DFT results

[PBEsol+DMFT] rhombohedral MoB2: maximum long-time d-shell magnetic moment in the paramagnetic phase = 0.068 μB, maximum instantaneous local moment of a d shell = 1.720 μB, ratio of the quasiparticle effective mass to the band mass = 1.080
[DFT (LDA)] MnFeCo2Ge2 in Pmc21, 1 + 1 superlattice (remark: doubtful: it includes the strain energy of another functional's geometry): formation energy = -0.11 eV per atom
[MACE-MPA-0 (machine-learned potential)] ordered Ag2In0.5Ga0.5 in C2/m, superlattice period 2 + 2: V/N = 18.7 Å³/atom
[DFT-HSE06] Y3PAs2 in I4/mmm: calculated band gap = 0.00 eV
[DFT-HSE06] Ni2PdPtSi2 in P4mm, superlattice period 1 + 1: V/N = 12.5 Å³/atom
[HISS] La4Zn2Al in R-3m: DOS within ~0.4 eV of EF = 0.864 states/eV per atom
[DFT-PBEsol] ordered InSb0.5As0.5 in P4/nmm, superlattice period 2 + 2: DOS within ~0.4 eV of EF = 0.527 states/eV per atom, G_Hill = 16.93 GPa, VRH Young's modulus = 46.59 GPa, Poisson's ratio (Hill) = 0.376
[rVV10] USb2O6 in C2/m: reciprocal of the direction-averaged inverse hole effective mass = 1.030 m0
[MACE-MPA-0 (machine-learned potential)] Mg2Ag3In in P-3m1: G_Hill = 17.84 GPa, VRH Young's modulus = 48.71 GPa, C11 = 101.5 GPa, C12 = 45.14 GPa, C13 = 35.14 GPa, C33 = 109.2 GPa
[SevenNet-0 (machine-learned potential)] Os2MnCoSn8 in P4212, superlattice period 2 + 2: compression modulus = 78 GPa
[AM05] MnGaB in C2/m: DOS within ~0.4 eV of EF = 0.434 states/eV per atom
[DFT-PBEsol] RbKCdO2 in I4mm: calculated band gap = 1.65 eV
[TPSS] NbNi2 in Immm: formation energy = -0.24 eV per atom
[EAM (force field)] Zr2TaAu in P4/mmm: V/N = 21.0 Å³/atom
[DFT-PBEsol] ordered Al0.5Ga0.5Te in P4/mmm, superlattice period 1 + 1: DOS within ~0.4 eV of EF = 0.388 states/eV per atom, G_Hill = 25.73 GPa, VRH Young's modulus = 67.30 GPa, Poisson's ratio (Hill) = 0.308, aggregate compressional wave velocity VP = 3.927 km s⁻¹, isotropic aggregate VS = 2.070 km s⁻¹
[PET-OMat-S (machine-learned potential)] Ba2PtAu in R3m: G_Hill = 7.16 GPa, VRH Young's modulus = 18.40 GPa, C11 = 53.61 GPa, C12 = 32.62 GPa, C13 = 0.69 GPa, C33 = 9.60 GPa
[TPSS] delafossite CuAlO2 in R-3m: electron effective mass m* = 0.69 m0
[MACE-MPA-0 (machine-learned potential)] CrWMn2O8 in C2/m, superlattice period 2 + 2: G_Hill = 24.96 GPa, VRH Young's modulus = 63.00 GPa, Poisson's ratio (Hill) = 0.262, aggregate compressional wave velocity VP = 4.159 km s⁻¹, isotropic aggregate VS = 2.361 km s⁻¹, elastic Debye temperature θD = 319.4 K
[PET-MAD-S 1.6 (machine-learned potential)] Y3ZnN in Pm-3m: formation energy = -0.92 eV per atom
[DFT-r2SCAN] Zr2SnPt in Amm2, superlattice period 3 + 3 (remark: doubtful: it includes the strain energy of another functional's geometry): formation energy = -0.82 eV per atom
[DFT-PBEsol] Sr2In2Sn3 in C2/m: V/N = 29.3 Å³/atom
[DFT-HSE06] Sc2Os3Co in R-3m: total magnetic moment per atom = 0.22 μB/atom
[DFT-r2SCAN] SrCaAgMg in P-1, superlattice period 2 + 2: mean nearest-neighbour (NN) distance of calcium for a coordination number of 7 = 3.425 angstrom
[MS0] TiAu5 in Cmmm (remark: doubtful: it includes the strain energy of another functional's geometry): formation energy = -0.27 eV per atom